DFT results

## amorphous InGaZnO$_{4}$ (a-InGaZnO$_{4}$), O atom (bonded to 2 In and 1 Ga; 3.98 Å from the defect) at an O vacancy (charge 0; the missing O was bonded to 2 Ga and 1 Zn; nearest metals Ga at 1.3 Å, Zn at 1.9 Å, Ga at 2.5 Å, Ga at 3.1 Å and Zn at 3.4 Å)
LAK on r²SCAN geometries results
remark: such values missed their lab check; a learned potential made the glass
¹⁷O quadrupolar coupling constant C_Q: 3.65 MHz